DFT results

Task: estimate the a model fitted to full electron-phonon transport (PBEsol, on bands fitted to HSE06's, with spin-orbit coupling) result for Rb2PtICl3 in Amm2.
Answer: optimised power factor S²σ for hole doping (directional mean, model calibrated on full matrix elements) 1.6 μW/(cm K²)

Q: What does a model fitted to full electron-phonon transport (PBEsol, on bands fitted to HSE06's, with spin-orbit coupling) give for hexagonal La2O3 in P-3m1 (carriers: both)?
A: The optimised power factor S²σ for hole doping (directional mean, model calibrated on full matrix elements) is 9.6 μW/(cm K²).

Task: estimate the a model fitted to full electron-phonon transport (PBEsol, on bands fitted to HSE06's, with spin-orbit coupling) result for K2HgO2 in I4/mmm, No. 139 (carriers: holes).
Answer: optimised power factor S²σ for hole doping (directional mean, model calibrated on full matrix elements) 2.0 μW/(cm K²)